formula; space group; system; functional; result
Ti4TaV; C2/m; (31-1) surface; r²SCAN; work function 3.5 eV
Ag2MgSiS4; Pc; -; HSE06; "calculated least direct gap 3.25 eV; density 3.75 g/cm³; energy above competing phases -13 meV/atom"
LiBa₁₅Sn₈Te₂₄; P1; -; HSEsol; calculated band gap 0.5 eV
Ta11NiSi24; C2; (21-1) surface, no spin; r²SCAN; surface energy 1.9 J/m2
Rh2Pt; Pnma; dilute Ge solute; r²SCAN; "heat of solution of Ge on Rh's site -0.75 eV; heat of solution of Ge on Rh's site at saturation 0.71 eV; change of volume by one atom of Ge on Rh's site 0.6 Å³; binding energy of Ge on Rh's site with a vacancy 0.23 eV"
NiTiTeO₆; P3̄1c; neutral missing oxygen atom, O-rich; r2SCAN+U; formation energy 2.9 eV
(021)-oriented YSeF surface; Cmcm; -; r²SCAN; surface energy 0.5 J/m2
Ag₂BeSnSe₄; I4̄; -; r²SCAN; bulk modulus 56 GPa
Bi₂Sn₂Se₅; P3̄m1; -; r2SCAN+rVV10; formation energy -0.4 eV/atom
(010)-oriented Cr₃Ni₇ surface; C2/m; -; r²SCAN; surface energy 2.5 J/m2
chalcopyrite NaPN₂; -; -; HSE06; calculated band gap 6.2 eV
beta-Nb2C; P-31m; (10-11) surface; r²SCAN; work function 3.1 eV